La2RuCu2 (C2/m); r2SCAN; electrons per atom (filled shells, La 5d) 2.2; band centre from the Fermi level (filled shells, La 5d) -2.12 eV; electrons per atom (filled shells, La 4f) 0.2; band centre from the Fermi level (filled shells, La 4f) -1.64 eV; electrons per atom (filled shells, Ru 4d) 7.6; band centre from the Fermi level (filled shells, Ru 4d) -1.78 eV
ZrIr4Zn2Sn (P4/mmm); r2SCAN; resistivity times mean free path along worst axis 28.7 ×10⁻¹⁶ Ω m²
Nd2Tl (P6_3/mmc); r2SCAN; permittivity at 633 nm (ε1) 2.6; permittivity at 633 nm (ε2) 18
Dy3AlC (Pm-3m); r2SCAN; shear modulus 68.7 GPa; Young's modulus 162 GPa; Poisson ratio 0.18; density 7.56 g/cm³; hydrostatic bulk modulus 84.0 GPa; universal anisotropy index 0.04